* Sb2S3 (C2/m), P on S's site, site 4i at 0.29 0 0.37: r2SCAN+rVV10 with HSE06 band edges (remark: further charges may be stable) (+/-) transition level above the valence band 0.42 eV, (+/-) transition level below the conduction band 1.19 eV
* hexagonal lanthanum oxide, carbon substituting for lanthanum: PBE0 (remark: C_La(-3) can rearrange into a lower defect; C_La can rearrange into a lower defect; the host may rearrange around C_La(-3)) (+/3-) transition level above the valence band 4.42 eV
* ZnTmCsSe3 (Cmcm, no. 63), thulium vacancy: HSE06 (remark: further charges may be stable; 4f levels left out) (+/-) transition level above the valence band 0.73 eV, (+/-) transition level below the conduction band 2.34 eV, (-/3-) transition level above the valence band 1.48 eV, (-/3-) transition level below the conduction band 1.59 eV
* zinc-blende GaAs (F-43m), B on Ga's site next to S on As's site: HSE06 (+/0) donor level above the valence band 1.19 eV, (+/0) donor level below the conduction band 0.16 eV
* ordered ZnSe0.75S0.25 (P-43m, no. 215), sulfur-on-zinc antisite: r2SCAN with HSE06 band edges (-/2-) double acceptor level above the valence band 1.71 eV, (-/2-) double acceptor level below the conduction band 0.87 eV
* YWN3 (P21/m), W vacancy: HSE06 (4+/2+) transition level above the valence band 0.48 eV, (4+/2+) transition level below the conduction band 1.91 eV, (2+/+) double donor level above the valence band 1.73 eV, (2+/+) double donor level below the conduction band 0.66 eV, (+/0) donor level above the valence band 1.90 eV, (+/0) donor level below the conduction band 0.49 eV
* Nb2Sr4O9 (P63/m, no. 176), lithium substituting for strontium, Wyckoff position 4f (1/3, 2/3, 0.14): DD-RSH-CAM (+/-) transition level above the valence band 2.44 eV, (+/-) transition level below the conduction band 4.69 eV
* magnesium orthotellurate (R-3, no. 148), oxygen vacancy, 18f site at (0.03, 0.2, 0.4): HSE06 (remark: further charges may be stable) (2+/+) double donor level above the valence band 2.35 eV, (2+/+) double donor level below the conduction band 2.75 eV, (+/0) donor level above the valence band 2.51 eV, (+/0) donor level below the conduction band 2.59 eV
* ordered In0.75Al0.25Sb (I-42m, no. 121), magnesium substituting for aluminum: HSE06 (0/-) acceptor level above the valence band 0.02 eV, (0/-) acceptor level below the conduction band 0.81 eV
* MgCd3S4 (P-43m), In on Cd's site: DD-RSH-CAM (+/0) donor level above the valence band 3.34 eV, (+/0) donor level below the conduction band 0.04 eV
* Sr2ZnMoO6 (I4/m), Al on Zn's site: r2SCAN with HSE06 band edges (remark: further charges may be stable) (+/0) donor level above the valence band 3.11 eV, (+/0) donor level below the conduction band 0.53 eV
* ordered Ba0.25Sr0.75F2 (Pm-3m, no. 221), strontium-on-barium antisite: DD-RSH-CAM (+/0) donor level above the valence band 2.94 eV, (+/0) donor level below the conduction band 9.54 eV
* Os2Mg4LiH13 (P63/mmc, no. 194), magnesium-on-lithium antisite: HSE06 (remark: further charges may be stable) (+/0) donor level above the valence band 4.19 eV, (+/0) donor level below the conduction band 0.40 eV
* ZnAgPS4 (Pna21, no. 33), cobalt substituting for zinc: HSE06 (remark: further charges may be stable) (0/-) acceptor level above the valence band 2.41 eV, (0/-) acceptor level below the conduction band 0.98 eV
* cassiterite (tin dioxide), fluorine–antimony complex (F(O)–Sb(Sn)): PBE0 (remark: at or just beyond a band edge in HSE06) (2+/0) transition level above the valence band 3.28 eV, (2+/0) transition level below the conduction band 0.27 eV
* MgO2 (Pa-3), interstitial H: HSE06 (remark: further charges may be stable) (0/-) acceptor level above the valence band 1.66 eV, (0/-) acceptor level below the conduction band 4.70 eV
* Te4O9 (R-3, no. 148), carbon substituting for oxygen, 18f site at (0.03, 0.77, 0.55): HSE06 (+/0) donor level above the valence band 2.61 eV, (+/0) donor level below the conduction band 0.96 eV
* α-quartz silica (P3221, no. 154), magnesium–potassium complex (Mg(Si)–K(i)): r²SCAN (0/-) acceptor level above the valence band 1.57 eV
* AlAg2BS4 (I-4, no. 82), silicon substituting for aluminum: HSE06 (+/-) transition level above the valence band 2.34 eV, (+/-) transition level below the conduction band 0.88 eV
* ordered Hf0.5Zr0.5O2 (P21, no. 4), hafnium vacancy: r2SCAN with HSE06 band edges (remark: further charges may be stable) (-/2-) double acceptor level above the valence band 1.71 eV, (-/2-) double acceptor level below the conduction band 3.99 eV, (2-/3-) triple acceptor level above the valence band 1.81 eV, (2-/3-) triple acceptor level below the conduction band 3.90 eV, (3-/4-) transition level above the valence band 1.85 eV, (3-/4-) transition level below the conduction band 3.86 eV
* α-silicon nitride (P31c, no. 159), silicon vacancy, Wyckoff position 6c at (0.08, 0.51, 0): r2SCAN with HSE06 band edges (remark: further charges may be stable) (3+/2+) triple donor level above the valence band 0.71 eV, (3+/2+) triple donor level below the conduction band 5.42 eV, (2+/0) transition level above the valence band 1.18 eV, (2+/0) transition level below the conduction band 4.96 eV, (0/-) acceptor level above the valence band 1.50 eV, (0/-) acceptor level below the conduction band 4.63 eV
* IGZO (P2/m, no. 10), tungsten–vacancy complex (W(In)–V(Ga)), chemically ordered alloy: PBE0 (remark: W_In–v_Ga can rearrange into a lower defect) (2+/+) double donor level above the valence band 1.05 eV
* CdCN2 (R-3m), interstitial N: r2SCAN with HSE06 band edges (+/0) donor level above the valence band 0.21 eV, (+/0) donor level below the conduction band 3.42 eV, (0/-) acceptor level above the valence band 1.94 eV, (0/-) acceptor level below the conduction band 1.69 eV, (-/2-) double acceptor level above the valence band 2.50 eV, (-/2-) double acceptor level below the conduction band 1.13 eV
* orthorhombic silver gallium sulfide, cobalt substituting for gallium: r2SCAN with HSE06 band edges (+/0) donor level above the valence band 0.24 eV, (+/0) donor level below the conduction band 2.15 eV, (0/-) acceptor level above the valence band 0.96 eV, (0/-) acceptor level below the conduction band 1.42 eV